[r2SCAN+rVV10] OH-terminated α-cristobalite SiO2(101) with 4.9 single Si-OH groups per nm², band of the bend of OH bonded to Hf and Si (mixed with the Si-O stretch of O bonded to Hf and Si; one mode per cell) at the reacting site before the step O-HfCl(OH)2* + H2O → O-Hf(OH)3* + HCl (earlier: HfCl4 binds at O-H and loses Cl as HCl, then H2O replaces the grafted group's Cl with OH, releasing HCl (twice)), slab model with a cell area of 1.6 nm² (remark: not checked against measurements): IR intensity per cell from the dynamic dipole normal to the surface = 4.4 km/mol